Task: estimate the PBEsol+SOC result for Fe₄NbSc (F4̄3m, No. 216).
Answer: density of states within about 0.2 eV of the Fermi level 0.886 states/eV per atom, largest spin moment on one atom 1.826 μB and largest orbital moment on one atom, in size 0.048 μB

Task: estimate the PBEsol result for stannite CdCu₂SnTe₄ (+0.8% uniaxial strain along [001]).
Answer: lowest optical phonon at the zone centre (negative if imaginary) 42.15 cm⁻¹